The vacancy-F pair (VZn–FO) in wurtzite zinc oxide (charge +1, spin 1, about Cs symmetry, nucleus: Zn with 4 O at 1.94 to 2.01 Å, 2.01 Å from the atom with the most spin, mean of 2 alike, the lower in isotropic coupling's size of 2 such) was studied in DD-PBE0 on HSE06 geometries (remark: the isotropic part lacks core polarization), where its isotropic ⁶⁷Zn hyperfine coupling a equals -9.49 MHz and its axial ⁶⁷Zn hyperfine coupling b (A∥ = a + 2b) equals 1.20 MHz.